DFT results

compound, space group, system, method, result
MgCoO2, R-3m, at a pressure of 2 GPa, HSE, highest spin magnetic moment among all atomic sites 2.622 μB
GdNiO3, Pm-3m, at 3 GPa, GGA-PBEsol, highest spin magnetic moment among all atomic sites 6.772 μB
Cr2OSeBr2, Pmm2, -, rev-vdW-DF2, highest spin magnetic moment among all atomic sites 3.075 μB
CdMn2P2O10, Fddd, -, r²SCAN, highest spin magnetic moment among all atomic sites 3.220 μB
V3MnAs2, Pm, -, GGA-PBE, highest spin magnetic moment among all atomic sites 3.120 μB
GdLaPt4, F-43m, -, GGA-PBEsol, highest spin magnetic moment among all atomic sites 6.755 μB
MnFeP2O8, Pmc2_1, -, r²SCAN, highest spin magnetic moment among all atomic sites 4.170 μB
MnSiN2, Pna21, +2.4% biaxial strain in the (001) plane, GGA-PBEsol, highest spin magnetic moment among all atomic sites 3.575 μB; half-trace of the in-plane stress tensor (compression negative) 6.914 GPa